Relaxed structures from a DFT study of an O vacancy holding one H in amorphous Al-Sn-Zn oxide (Al:Sn:Zn = 1:2:4)

They can include metastable forms and reference structures, such as a clean host or a free molecule. Learned potentials proposed many of the starting structures, and made any amorphous part.

A periodic cell (Al10O95Sn20Zn40), relaxed in r2SCAN:
165
Lattice="12.6336 0 0 0 12.6336 0 0 0 12.6336" pbc="T T T"
O 12.399 12.277 0.015
O 2.607 11.137 0.246
Al 7.248 10.711 0.434
Zn 8.126 0.923 0.54
O 4.747 6.569 0.474
Zn 1.783 9.324 0.609
O 4.824 0.192 0.721
O 2.025 1.465 0.655
O 4.713 3.668 0.677
O 10.332 6.832 0.66
O 0.883 7.732 0.735
O 5.69 9.925 0.668
O 11.952 2.651 0.917
O 1.196 4.553 1.04
O 7.712 5.346 0.995
Sn 6.704 3.519 1.213
Sn 9.897 8.733 1.226
Sn 1.298 12.264 1.36
Zn 4.103 1.852 1.477
Zn 10.253 3.284 1.541
Zn 4.915 8.169 1.471
Sn 4.251 11.025 1.56
O 8.426 2.581 1.693
Zn 4.242 5.245 1.817
Zn 1.302 6.255 1.78
O 7.842 11.869 1.761
Sn 1.032 2.764 1.979
O 10.407 10.527 2.039
O 3.322 9.242 2.063
O 0.661 10.478 2.075
O 8.342 8.319 2.377
O 5.924 2.046 2.642
Zn 7.37 6.561 2.596
O 0.437 0.831 2.715
O 2.924 2.676 2.722
O 10.119 0.751 2.848
O 6.018 4.686 2.837
O 2.924 11.967 2.817
O 11.23 8.337 2.945
Zn 6.432 0.208 3.031
O 5.797 7.625 3.11
Al 11.909 10.054 3.095
O 5.567 11.066 3.198
Sn 9.206 11.614 3.293
O 10.376 3.644 3.537
O 3.433 5.44 3.587
O 1.193 6.742 3.602
Zn 2.168 9.883 3.605
Al 11.655 0.509 3.667
Zn 8.919 2.143 3.705
O 0.687 3.637 3.769
Zn 6.56 9.338 3.777
Al 5.956 3.295 3.952
Zn 9.296 8.346 4.143
O 11.303 11.46 4.188
O 7.999 0.329 4.393
Zn 9.554 5.212 4.36
O 8.39 10.149 4.431
Zn 4.167 11.939 4.407
Sn 2.748 3.537 4.476
Zn 5.147 6.295 4.459
O 8.339 6.624 4.458
O 0.403 9.481 4.48
O 7.616 3.35 4.565
Sn 12.3 7.475 4.606
Al 11.827 3.546 4.728
Al 2.365 6.398 4.945
O 11.765 1.645 4.957
O 4.659 3.208 5.083
O 5.366 0.548 5.164
O 11.371 5.411 5.198
O 3.455 10.349 5.198
O 3.762 7.348 5.471
O 10.717 8.229 5.49
O 2.252 1.942 5.679
O 6.247 8.582 5.678
O 2.318 4.876 5.826
Al 6.972 0.402 5.878
O 6.254 5.471 5.9
Zn 12.09 10.72 5.987
O 1.079 7.173 6.054
Zn 4.164 1.623 6.296
O 0.817 12.06 6.333
Sn 4.385 8.978 6.403
Sn 0.429 1.391 6.545
O 9.711 3.303 6.514
O 12.395 3.429 6.489
Sn 7.648 3.897 6.517
Sn 7.408 7.021 6.523
Zn 8.238 10.344 6.478
O 7.399 1.838 6.799
Zn 2.408 11.159 6.826
O 8.75 5.546 7.007
O 10.264 10.629 7.004
O 7.022 11.692 6.975
O 8.572 8.539 7.128
Sn 10.948 4.826 7.266
Zn 1.687 4.074 7.402
Al 1.293 8.179 7.438
Sn 10.56 8.584 7.459
O 2.655 9.289 7.453
O 12.544 9.277 7.507
Zn 9.85 1.776 7.637
O 3.726 12.38 7.584
O 11.464 0.77 7.833
O 11.075 6.7 7.927
O 4.505 2.276 8.131
O 5.277 9.592 8.117
O 1.416 1.993 8.289
O 6.633 3.943 8.313
O 6.596 6.996 8.444
Zn 5.56 11.552 8.398
O 0.253 4.851 8.513
Zn 6.711 1.982 8.633
Zn 4.687 4.269 8.559
Zn 10.7 11.526 8.63
O 2.936 4.838 8.722
Sn 3.25 1.025 9.084
O 1.404 7.51 9.051
O 10.44 4.295 9.225
O 8.786 1.745 9.262
Al 6.074 8.49 9.279
Zn 12.628 3.208 9.463
Zn 7.133 5.452 9.537
O 10.754 8.839 9.461
O 6.466 0.375 9.608
Zn 12.626 0.578 9.573
Zn 0.139 9.443 9.586
Zn 10.801 6.318 9.799
O 12.27 11.335 9.763
Sn 1.508 5.647 9.938
O 7.384 9.412 9.925
Zn 2.88 8.328 10.207
O 4.185 11.983 10.256
Zn 8.38 0.047 10.372
O 1.776 0.526 10.407
O 4.809 7.982 10.429
O 9.661 11.237 10.361
O 11.566 2.023 10.501
O 5.335 5.166 10.534
Sn 9.654 2.986 10.605
O 9.134 7.064 10.717
Sn 9.167 9.214 10.678
O 4.062 1.983 10.872
O 1.223 3.773 10.937
O 8.15 4.423 10.885
O 1.631 9.614 10.864
Zn 2.433 11.349 10.923
O 12.327 6.059 11.014
O 2.746 6.502 11.21
Sn 5.469 0.459 11.418
Zn 5.155 3.509 11.393
Al 4.487 6.492 11.371
Zn 2.127 2.196 11.529
Zn 11.477 11.024 11.556
O 9.481 1.346 11.889
O 7.164 12.07 11.943
O 10.981 9.197 12.105
O 6.582 2.171 12.174
Sn 9.046 5.721 12.207
Zn 12.056 7.512 12.239
O 10.378 4.188 12.26
Zn 12.449 4.388 12.264
Zn 11.397 1.21 12.357
O 8.455 9.538 12.578

A periodic cell (Al10HO94Sn20Zn40, charge +1), relaxed in r2SCAN:
165
Lattice="12.6336 0 0 0 12.6336 0 0 0 12.6336" pbc="T T T"
O 12.521 12.159 0.201
Al 7.244 10.604 0.382
O 2.613 10.952 0.404
O 4.784 6.641 0.536
O 4.731 3.572 0.598
O 10.422 6.569 0.646
O 4.746 0.189 0.72
Zn 8.216 0.887 0.681
O 2.009 1.401 0.73
O 7.681 5.204 0.693
O 1.243 7.474 0.835
O 5.72 9.828 0.809
Sn 6.703 3.403 1.045
O 11.857 2.496 1.124
O 1.126 4.438 1.119
Sn 9.961 8.512 1.125
Zn 1.833 9.178 1.101
Zn 4.102 1.892 1.492
Zn 10.253 3.44 1.596
Zn 4.857 8.161 1.621
Sn 4.312 11.027 1.638
Sn 1.379 12.206 1.55
Zn 4.303 5.127 1.66
O 7.796 11.799 1.668
O 8.496 2.568 1.793
Zn 1.577 6.035 2.039
O 10.403 10.302 1.984
Sn 0.978 2.657 2.069
Zn 7.232 6.446 2.232
O 0.691 10.396 2.245
H 9.994 0.41 2.338
O 8.471 7.953 2.303
O 3.404 9.27 2.374
O 5.972 2.091 2.643
O 6.132 4.751 2.727
O 2.881 2.57 2.807
O 0.445 0.759 2.874
O 2.974 11.938 2.942
O 11.271 8.207 3.041
Zn 6.487 0.271 3.074
O 5.924 7.618 3.149
Al 11.852 9.959 3.138
Sn 9.279 11.617 3.116
O 5.621 11.111 3.256
O 3.385 5.426 3.389
O 10.335 4.003 3.488
O 1.212 6.764 3.775
Zn 6.554 9.385 3.782
Zn 9.089 2.281 3.862
Al 6.067 3.396 3.881
O 0.664 3.584 3.857
Zn 2.175 9.931 3.856
Zn 9.271 8.241 4.095
O 11.154 11.425 4.089
Al 11.99 0.381 4.189
O 8.161 0.46 4.303
O 8.437 10.12 4.251
Sn 2.751 3.655 4.428
Zn 5.059 6.349 4.351
O 10.995 1.775 4.495
Zn 4.282 11.887 4.52
O 0.343 9.514 4.636
O 7.641 3.53 4.684
Al 11.704 3.501 4.658
Zn 9.464 5.22 4.66
Sn 12.251 7.434 4.722
O 4.712 3.317 4.971
O 8.369 6.703 4.969
O 5.532 0.553 5.13
Al 2.314 6.544 5.152
O 11.495 5.458 5.326
O 3.757 7.492 5.384
O 3.465 10.425 5.449
O 10.675 8.289 5.567
O 0.329 12.487 5.573
O 6.295 8.817 5.69
Al 7.169 0.534 5.839
O 2.349 2.133 5.795
O 2.539 4.971 5.905
O 5.996 5.588 6.005
Zn 12.012 10.758 5.996
Zn 4.282 1.744 6.066
O 1.029 7.205 6.245
Zn 8.404 10.34 6.253
O 12.247 3.134 6.396
O 9.611 3.828 6.573
Sn 7.244 7.2 6.618
Sn 4.496 8.941 6.593
Sn 7.503 4.015 6.684
O 7.404 1.968 6.85
Sn 0.762 1.328 6.859
O 7.426 11.818 6.876
O 10.32 10.675 7.04
Zn 2.409 10.918 7.011
Sn 11.359 4.84 7.335
O 8.475 8.643 7.346
Zn 2.13 3.984 7.482
Sn 10.495 8.622 7.509
Zn 10.253 2.134 7.63
O 2.732 9.13 7.622
O 12.556 9.356 7.64
Zn 4.813 5.473 7.694
Al 1.26 8.177 7.654
O 7.965 5.723 7.814
O 1.943 12.46 7.821
O 4.51 1.323 7.876
O 5.392 7.436 7.894
O 11.756 0.832 7.98
O 10.968 6.68 8.014
O 5.298 10.022 8.238
O 6.124 3.876 8.292
O 1.661 2.319 8.443
O 0.536 4.837 8.357
Zn 6.282 1.911 8.473
Zn 6.659 11.393 8.605
Zn 10.175 11.846 8.646
O 3.313 4.86 8.826
O 10.855 3.656 8.975
Sn 3.109 0.872 9.163
O 9.313 1.268 9.175
O 1.313 7.448 9.219
Al 5.503 8.614 9.313
Zn 0.105 3.081 9.486
O 10.607 8.842 9.538
Zn 12.465 9.897 9.511
O 8.553 10.914 9.546
Zn 7.167 5.2 9.558
O 6.568 0.501 9.681
Zn 12.453 0.407 9.854
Zn 11.04 6.839 9.947
Sn 1.564 5.585 9.975
O 7.009 8.438 10.071
O 11.47 11.432 10.139
Zn 4.51 3.926 10.185
Sn 8.771 9.07 10.444
O 4.071 12.08 10.367
Zn 8.364 0.005 10.545
O 1.636 0.528 10.546
Sn 9.857 2.682 10.577
O 5.529 5.496 10.581
O 4.365 8.243 10.584
Zn 2.426 8.358 10.607
O 4.045 2.125 10.671
O 8.422 4.16 10.654
O 9.22 6.988 10.728
O 11.775 1.984 10.843
O 1.248 9.872 10.829
O 1.318 3.763 10.935
O 12.371 5.953 11.014
Zn 2.409 11.395 11.143
O 2.764 6.369 11.304
Sn 5.481 0.521 11.437
Al 4.502 6.656 11.439
Zn 2.171 2.169 11.615
O 6.973 11.793 11.792
O 9.516 1.051 11.898
Zn 11.979 10.605 11.972
Sn 9.167 5.523 12.056
O 10.464 3.996 12.227
O 6.779 1.893 12.308
Zn 12.48 4.222 12.274
O 11.331 8.895 12.322
O 8.555 9.5 12.443
Zn 12.29 7.181 12.535
Zn 11.406 1.022 12.582

A periodic cell (Al10HO94Sn20Zn40, charge +1), relaxed in HSE06:
165
Lattice="12.6336 0 0 0 12.6336 0 0 0 12.6336" pbc="T T T"
O 12.512 12.165 0.207
Al 7.24 10.627 0.387
O 2.602 10.977 0.409
O 4.75 6.649 0.535
O 4.739 3.59 0.639
O 10.411 6.596 0.639
O 4.726 0.197 0.713
Zn 8.196 0.896 0.667
O 1.979 1.405 0.739
O 7.689 5.19 0.704
O 1.212 7.501 0.791
O 5.709 9.861 0.795
Sn 6.697 3.405 1.071
O 1.089 4.425 1.123
Sn 9.947 8.526 1.124
Zn 1.829 9.188 1.113
O 11.838 2.479 1.16
Zn 4.105 1.905 1.507
Zn 10.242 3.432 1.618
Zn 4.875 8.182 1.601
Sn 4.3 11.043 1.63
Sn 1.366 12.21 1.551
Zn 4.305 5.149 1.697
O 7.808 11.801 1.678
O 8.479 2.567 1.8
Zn 1.466 6.056 1.99
O 10.396 10.296 1.997
Sn 0.959 2.651 2.077
Zn 7.248 6.444 2.245
O 0.681 10.406 2.239
O 8.482 7.957 2.302
H 9.996 0.407 2.375
O 3.407 9.286 2.355
O 5.968 2.088 2.658
O 6.139 4.747 2.746
O 2.863 2.596 2.796
O 0.449 0.75 2.885
O 2.967 11.93 2.941
O 11.277 8.207 3.049
Zn 6.498 0.271 3.098
O 5.928 7.622 3.132
Al 11.854 9.955 3.139
Sn 9.282 11.611 3.123
O 5.616 11.114 3.237
O 10.332 3.99 3.513
O 3.388 5.435 3.453
O 1.197 6.758 3.738
Zn 6.557 9.385 3.787
Zn 9.082 2.28 3.885
Al 6.059 3.391 3.895
O 0.657 3.564 3.861
Zn 2.185 9.957 3.853
Zn 9.293 8.239 4.094
O 11.155 11.417 4.09
Al 11.99 0.374 4.195
O 8.158 0.448 4.319
O 8.443 10.123 4.251
Sn 2.743 3.635 4.435
Zn 5.084 6.354 4.358
O 10.993 1.76 4.505
Zn 4.296 11.86 4.519
O 0.354 9.514 4.623
O 7.623 3.513 4.706
Al 11.703 3.478 4.663
Zn 9.503 5.218 4.717
Sn 12.275 7.443 4.72
O 4.697 3.301 4.97
O 8.382 6.701 4.966
Al 2.348 6.502 5.072
O 5.531 0.532 5.157
O 11.515 5.462 5.335
O 3.764 7.473 5.384
O 3.485 10.409 5.466
O 10.703 8.282 5.568
O 0.316 12.488 5.586
O 6.287 8.787 5.687
O 2.343 2.108 5.783
Al 7.171 0.532 5.853
O 2.508 4.95 5.891
O 6.018 5.578 6.005
Zn 12.01 10.744 5.983
Zn 4.278 1.735 6.074
O 1.069 7.202 6.193
Zn 8.42 10.343 6.253
O 12.237 3.122 6.401
O 9.608 3.852 6.567
Sn 7.258 7.189 6.604
Sn 4.499 8.91 6.589
Sn 7.504 4.015 6.688
Sn 0.775 1.317 6.861
O 7.411 1.969 6.856
O 7.438 11.817 6.888
O 10.332 10.65 7.046
Zn 2.465 10.909 7.052
Sn 11.367 4.832 7.324
O 8.491 8.627 7.308
Zn 2.121 3.996 7.485
Sn 10.499 8.602 7.501
Zn 10.275 2.134 7.643
Al 1.274 8.151 7.616
O 2.744 9.108 7.621
O 12.558 9.315 7.629
Zn 4.831 5.47 7.705
O 7.958 5.72 7.805
O 1.981 12.47 7.814
O 4.496 1.369 7.898
O 5.406 7.426 7.884
O 11.781 0.84 7.985
O 10.955 6.662 7.998
O 5.295 10.003 8.227
O 6.145 3.879 8.291
O 1.66 2.317 8.434
O 0.527 4.841 8.356
Zn 6.285 1.907 8.469
Zn 6.656 11.383 8.609
Zn 10.178 11.793 8.661
O 3.308 4.864 8.821
O 10.854 3.664 8.968
Sn 3.108 0.89 9.172
O 9.319 1.296 9.189
O 1.33 7.429 9.183
Al 5.521 8.598 9.298
Zn 0.105 3.085 9.474
O 10.584 8.827 9.522
Zn 12.486 9.863 9.496
Zn 7.178 5.187 9.565
O 8.564 10.916 9.579
O 6.555 0.499 9.691
Zn 12.449 0.412 9.85
Zn 10.997 6.806 9.923
Sn 1.555 5.588 9.966
O 7.037 8.454 10.03
O 11.5 11.412 10.117
Zn 4.484 3.938 10.187
O 4.069 12.108 10.371
Zn 8.357 0.032 10.537
O 1.636 0.537 10.536
Zn 2.455 8.355 10.546
Sn 8.78 9.07 10.461
Sn 9.867 2.694 10.581
O 5.53 5.492 10.585
O 4.392 8.232 10.574
O 4.034 2.132 10.684
O 8.451 4.172 10.663
O 11.773 1.995 10.843
O 9.208 6.986 10.757
O 1.276 9.864 10.801
O 1.311 3.776 10.926
O 12.365 5.97 10.994
Zn 2.407 11.404 11.144
O 2.767 6.369 11.272
Sn 5.474 0.536 11.443
Al 4.499 6.65 11.436
Zn 2.155 2.169 11.619
O 6.979 11.836 11.818
O 9.511 1.081 11.898
Zn 11.96 10.63 11.955
Sn 9.168 5.522 12.077
O 10.467 4.007 12.241
O 6.749 1.913 12.32
Zn 12.473 4.24 12.26
O 11.282 8.928 12.307
O 8.536 9.507 12.445
Zn 12.261 7.232 12.482
Zn 11.402 1.038 12.588

A periodic cell (Al10O95Sn20Zn40), relaxed in HSE06:
165
Lattice="12.6336 0 0 0 12.6336 0 0 0 12.6336" pbc="T T T"
O 12.38 12.282 0.025
O 2.588 11.119 0.268
O 4.747 6.585 0.447
Al 7.252 10.725 0.441
Zn 8.135 0.944 0.536
O 4.8 0.194 0.718
O 2.004 1.464 0.675
O 4.735 3.675 0.696
O 10.316 6.849 0.667
O 0.89 7.723 0.701
Zn 1.785 9.314 0.717
O 5.689 9.952 0.672
O 11.941 2.648 0.934
O 7.719 5.339 0.992
O 1.174 4.534 1.054
Sn 6.714 3.519 1.238
Sn 9.891 8.749 1.215
Sn 1.28 12.27 1.349
Zn 4.934 8.185 1.447
Zn 4.11 1.866 1.498
Zn 10.254 3.298 1.564
Sn 4.246 11.038 1.563
O 8.425 2.587 1.709
Zn 4.277 5.266 1.808
Zn 1.269 6.248 1.762
O 7.853 11.875 1.766
Sn 1.013 2.757 1.992
O 10.399 10.53 2.045
O 3.341 9.258 2.083
O 0.65 10.495 2.08
O 8.353 8.341 2.37
O 5.92 2.045 2.65
Zn 7.398 6.576 2.592
O 0.427 0.822 2.715
O 2.899 2.663 2.736
O 6.032 4.675 2.842
O 2.915 11.95 2.827
O 10.111 0.749 2.872
O 11.236 8.354 2.948
Zn 6.453 0.211 3.033
O 5.811 7.625 3.083
Al 11.9 10.07 3.094
O 5.566 11.08 3.188
Sn 9.207 11.619 3.293
O 10.373 3.648 3.56
O 3.43 5.449 3.558
O 1.174 6.752 3.581
Zn 2.182 9.957 3.626
Al 11.651 0.512 3.675
Zn 8.921 2.154 3.725
O 0.677 3.625 3.779
Zn 6.568 9.335 3.772
Al 5.942 3.292 3.96
Zn 9.315 8.357 4.139
O 11.293 11.465 4.186
O 7.992 0.32 4.399
Zn 9.58 5.231 4.421
Zn 5.149 6.308 4.447
O 8.352 6.639 4.444
O 8.402 10.158 4.422
Zn 4.192 11.94 4.411
Sn 2.734 3.539 4.471
O 0.407 9.507 4.474
O 7.59 3.326 4.587
Sn 12.327 7.526 4.597
Al 11.823 3.542 4.751
Al 2.375 6.417 4.892
O 11.774 1.643 4.965
O 4.635 3.212 5.074
O 5.359 0.561 5.199
O 11.382 5.381 5.243
O 3.477 10.363 5.22
O 3.76 7.368 5.437
O 10.74 8.211 5.493
O 2.235 1.985 5.722
O 6.237 8.565 5.668
O 2.325 4.909 5.779
Al 6.972 0.405 5.885
O 6.266 5.474 5.878
O 1.093 7.188 6.021
Zn 12.08 10.731 5.991
Zn 4.146 1.643 6.314
O 0.822 12.057 6.329
Sn 4.386 8.972 6.397
O 9.711 3.305 6.518
O 12.406 3.409 6.516
Sn 7.642 3.893 6.515
Sn 7.411 7.016 6.502
Zn 8.254 10.345 6.471
Sn 0.42 1.377 6.554
O 7.426 1.83 6.808
Zn 2.41 11.152 6.843
O 8.747 5.536 6.949
O 10.275 10.604 7.006
O 7.033 11.692 6.974
O 8.584 8.523 7.084
Zn 1.607 4.194 7.335
Sn 10.928 4.817 7.278
Al 1.305 8.16 7.427
O 2.662 9.27 7.441
Sn 10.561 8.57 7.458
O 12.551 9.251 7.507
Zn 9.828 1.766 7.63
O 3.721 12.355 7.626
O 11.431 0.747 7.803
O 11.047 6.691 7.926
O 5.284 9.571 8.101
O 4.48 2.249 8.159
O 1.36 1.857 8.334
O 6.616 3.934 8.287
O 6.62 6.983 8.424
Zn 5.572 11.541 8.401
O 0.206 4.841 8.537
Zn 6.733 1.978 8.637
Zn 4.646 4.234 8.572
Zn 10.681 11.536 8.629
O 2.88 4.783 8.704
O 1.441 7.443 9.003
Sn 3.259 0.987 9.117
O 10.382 4.319 9.214
O 8.79 1.762 9.276
Al 6.087 8.469 9.258
Zn 0.071 3.162 9.443
O 10.736 8.86 9.447
Zn 7.117 5.424 9.526
Zn 0.145 9.498 9.537
O 6.469 0.385 9.628
Zn 0.034 0.574 9.55
Zn 10.802 6.3 9.799
O 12.243 11.361 9.769
Sn 1.501 5.628 9.939
O 7.394 9.38 9.912
Zn 2.883 8.301 10.156
O 4.211 11.983 10.282
Zn 8.386 0.068 10.39
O 4.819 7.958 10.398
O 9.639 11.233 10.359
O 1.811 0.51 10.454
O 11.567 2.041 10.481
O 5.312 5.14 10.512
Sn 9.667 3.003 10.599
O 9.158 7.072 10.746
Sn 9.165 9.214 10.675
O 1.657 9.621 10.754
O 4.08 1.976 10.887
O 1.236 3.765 10.943
O 8.158 4.432 10.892
Zn 2.467 11.325 10.943
O 12.336 6.058 11.013
O 2.754 6.483 11.181
Al 4.488 6.484 11.347
Sn 5.476 0.466 11.432
Zn 5.165 3.504 11.421
Zn 2.147 2.186 11.547
Zn 11.454 11.037 11.553
O 9.486 1.372 11.883
O 7.162 12.087 11.961
O 10.967 9.205 12.106
O 6.583 2.173 12.21
Sn 9.05 5.722 12.212
Zn 12.043 7.521 12.228
Zn 11.41 1.235 12.337
O 10.377 4.198 12.261
Zn 12.452 4.379 12.257
O 8.453 9.553 12.571

A periodic cell (Al10O95Sn20Zn40), relaxed in r2SCAN:
165
Lattice="12.6336 0 0 0 12.6336 0 0 0 12.6336" pbc="T T T"
O 12.476 12.217 0.128
Al 7.191 10.583 0.337
O 2.578 10.96 0.354
Zn 11.108 0.888 0.462
O 7.54 5.316 0.542
O 4.704 6.631 0.514
O 4.673 3.586 0.564
O 10.362 6.569 0.595
O 4.722 0.172 0.692
O 2.016 1.412 0.7
Zn 8.286 0.975 0.772
O 1.16 7.503 0.753
O 5.663 9.805 0.765
Sn 6.651 3.462 0.957
O 1.169 4.434 1.031
Zn 1.769 9.195 1.039
O 11.872 2.591 1.067
Sn 9.923 8.508 1.083
Zn 4.111 1.884 1.466
Zn 10.267 3.602 1.527
Sn 1.345 12.223 1.479
Zn 4.787 8.154 1.594
Sn 4.27 11.016 1.6
O 7.719 11.744 1.64
O 8.449 2.819 1.681
Zn 4.222 5.123 1.661
Zn 1.446 6.053 1.936
O 10.376 10.303 1.918
Sn 0.99 2.684 2.031
O 9.929 0.61 2.123
Zn 7.164 6.481 2.124
O 0.632 10.42 2.169
O 8.44 7.952 2.27
O 3.335 9.266 2.324
O 5.984 2.096 2.596
O 6.09 4.77 2.673
O 0.425 0.781 2.811
O 2.896 2.599 2.768
O 2.926 11.923 2.906
Zn 6.455 0.255 3.005
O 11.239 8.207 2.994
Sn 9.232 11.587 3.038
O 5.891 7.631 3.1
Al 11.817 9.963 3.089
O 5.573 11.091 3.22
O 10.364 3.991 3.433
O 3.378 5.452 3.439
Zn 9.288 2.076 3.543
O 1.175 6.764 3.683
Zn 6.543 9.383 3.742
Al 6.092 3.406 3.827
O 0.679 3.609 3.818
Zn 2.136 9.957 3.811
O 11.102 11.445 4.014
Al 11.964 0.391 4.124
Zn 9.251 8.199 4.066
O 8.155 0.425 4.233
O 8.421 10.089 4.215
Zn 5.079 6.351 4.326
Sn 2.76 3.636 4.42
O 11.047 1.802 4.529
Zn 4.255 11.883 4.484
Al 11.72 3.537 4.639
Zn 9.273 5.057 4.559
O 0.313 9.53 4.57
O 7.646 3.619 4.651
Sn 12.226 7.406 4.675
O 4.733 3.301 4.93
Al 2.336 6.515 5.02
O 8.374 6.672 4.958
O 5.528 0.536 5.07
O 11.502 5.443 5.287
O 3.749 7.497 5.333
O 3.441 10.424 5.416
O 10.674 8.306 5.521
O 0.301 12.483 5.519
O 6.285 8.805 5.649
O 2.345 2.092 5.742
Al 7.172 0.529 5.768
O 2.528 4.971 5.877
Zn 11.997 10.761 5.939
Zn 4.286 1.727 6.024
O 5.969 5.602 5.984
O 1.05 7.214 6.146
Zn 8.409 10.349 6.206
O 12.281 3.159 6.376
O 9.592 3.821 6.548
Sn 4.486 8.937 6.548
Sn 7.241 7.197 6.589
Sn 7.48 4.007 6.657
Sn 0.732 1.312 6.83
O 7.368 1.964 6.785
O 7.421 11.822 6.825
O 10.32 10.691 7.003
Zn 2.4 10.907 6.99
Sn 11.327 4.843 7.289
O 8.473 8.649 7.3
Zn 2.082 3.999 7.444
Sn 10.494 8.639 7.464
Zn 10.24 2.146 7.611
Zn 4.768 5.49 7.63
Al 1.255 8.16 7.579
O 2.729 9.118 7.589
O 12.56 9.354 7.584
O 4.502 1.292 7.831
O 7.935 5.713 7.794
O 1.93 12.454 7.781
O 5.379 7.445 7.86
O 11.745 0.852 7.989
O 10.956 6.693 7.952
O 5.292 10.032 8.192
O 6.093 3.859 8.255
O 0.505 4.846 8.326
Zn 6.269 1.893 8.427
O 1.661 2.32 8.39
Zn 6.672 11.396 8.568
Zn 10.202 11.911 8.602
O 3.292 4.878 8.772
O 10.82 3.676 8.937
Sn 3.09 0.876 9.12
O 9.318 1.262 9.152
O 1.295 7.443 9.152
Al 5.496 8.626 9.273
Zn 0.087 3.072 9.419
Zn 7.124 5.167 9.523
O 10.611 8.849 9.49
Zn 12.469 9.917 9.456
O 8.569 10.932 9.507
O 6.573 0.504 9.649
Sn 1.531 5.59 9.94
Zn 11.025 6.827 9.879
O 7.008 8.465 10.017
Zn 12.384 0.453 10.054
Zn 4.472 3.928 10.111
O 11.463 11.431 10.108
O 4.065 12.083 10.321
Sn 8.773 9.088 10.398
O 1.64 0.537 10.524
O 4.364 8.245 10.546
Zn 2.418 8.362 10.532
Zn 8.353 -0.001 10.551
O 4.046 2.124 10.619
Sn 9.867 2.668 10.576
O 8.386 4.134 10.613
O 5.495 5.489 10.553
O 9.21 7 10.657
O 1.25 9.874 10.771
O 11.796 2.1 10.87
O 1.356 3.761 10.865
O 12.338 5.929 10.954
Zn 2.407 11.391 11.086
O 2.731 6.399 11.252
Sn 5.48 0.508 11.405
Al 4.47 6.654 11.407
Zn 2.187 2.175 11.584
O 6.916 11.73 11.715
O 9.485 1.053 11.861
Zn 11.916 10.632 11.949
Sn 9.103 5.539 11.981
O 10.419 4.041 12.183
Zn 12.465 4.048 12.184
O 6.755 1.859 12.318
O 11.28 8.908 12.267
Zn 12.22 7.168 12.443
O 8.514 9.483 12.403
